Simulation summary

Task: estimate the r²SCAN result for Ag1 Cu7 in C2/m, #12.
Answer: unscreened Drude plasma energy 8.71 eV, localised surface plasmon Q factor (−ε1/ε2) for 633 nm light 1.4, solar energy absorption of an opaque layer 19 %, luminous transmittance T_lum for a 10 nm thin film 41 %, hyperbolic spectral bandwidth Δ(ħω) 0.00 eV and average interband ε₂ between 800 and 2500 nm 2.2

Q: What does r²SCAN give for Ir1 Ru4 Sc5 in P4/mmm, #123?
A: The wavelength of the reflectance dip is 630 nm and the reflectance at the local minimum of the reflection spectrum is 34 %.

Task: estimate the r²SCAN result for Ca4 Pd3 in C2/m, #12.
Answer: n(Pd 4d) per atom summed over filled states 9.7 and occupied Pd 4d band center relative to the Fermi level -2.87 eV

Q: What does r²SCAN give for CsYSe3O8 in P-1?
A: The energy above the convex hull is 0.0 meV/atom, the E_coh is 4.35 eV/atom and the crystal density is 4.34 g/cm³.

Q: What does r²SCAN give for Ag1 Hf1 Nb1 in P4/nmm, #129?
A: The bulk modulus B0 is 138 GPa.

Q: What does r²SCAN give for Ca5 Fe1 Pb3 in P63/mcm, #193?
A: The relative change in magnetic moment per unit volumetric strain, (dM/M)/(dV/V) is 0.35 and the bulk modulus under hydrostatic loading is 35.0 GPa.

Task: estimate the r²SCAN result for Zn3B7O13F in R3c.
Answer: me* 0.69 m_e

Task: estimate the r2SCAN shifted to the HSE06 gap result for Ga1 S9 Sb1 Tb4 in Aea2, #41 (remark: 4f levels left out).
Answer: direct absorption edge (α = 1 μm⁻¹) 3.19 eV, calculated offset of the absorption onset above the band gap 0.06 eV, direct absorption edge (α = 10 μm⁻¹) 3.37 eV, α_dir(589 nm) 0.00 per μm and photovoltaic efficiency limit of a 0.5 μm film from direct optical transitions 2.9 %

Q: What does r²SCAN give for Ge1 Rh3 Sn2 in Cmcm, #63?
A: The bulk modulus B0 is 158 GPa.

Q: What does r²SCAN give for Cu1 In3 Mg3 Pd2 in P-62m, #189?
A: The absorptive part of the interband relative permittivity at 3 eV is 12 and the absorptive part of the interband relative permittivity at 5 eV is 3.8.

Task: estimate the r²SCAN result for Ba2Mg6Al in C2/m.
Answer: Vzz at the Ba nucleus 3.56 ×10²¹ V/m², asymmetry parameter η of the Ba EFG tensor 0.97, unsigned quadrupole coupling constant (QCC) of Ba 20.3 MHz, highest zero-field quadrupole resonance frequency of the Ba nuclei 11.6 MHz, Vzz at the Al nucleus -1.74 ×10²¹ V/m² and asymmetry parameter η of the Al EFG tensor 0.49

Q: What does r²SCAN give for Ag1 F5 Li1 in I-4, #82?
A: The shortest Li–F bond length is 1.88 angstrom and the shortest Ag–F bond length is 1.91 angstrom.